Computed values

compound; symmetry; method; formation energy [eV/atom]
LaGaOTe2; Pca21; SevenNet-l3i5 (machine-learned potential); -1.59
BaInO6I; P312; DFT-PBEsol; -1.48